MoAg2 in Immm, on the lattice of MoPt2 by BLYP => magnetic moment 0.17 μB/atom